(CH3)2NNH2 adsorbed on Ru(0001) precovered with 1.3 dmbd per nm², 1.59 nm² cell, dmbd: 2,3-dimethylbutadiene by r2SCAN+rVV10//rev-vdW-DF2 (remark: the same calculation in rev-vdW-DF2 missed its lab check on clean surfaces; the clean surface's cell may differ in width) => weakening of adsorption relative to the clean surface (positive if weaker) 0.37 eV
NH₂(ads) on PhEt/Mo(110) (PhEt coverage 1.1 nm⁻²), 1.75 nm² cell, PhEt: ethylbenzene by RPBE//rev-vdW-DF2 (remark: the same calculation in rev-vdW-DF2 missed its lab check on clean surfaces; the clean surface's cell may differ in width) => weakening of adsorption relative to the clean surface (positive if weaker) 0.07 eV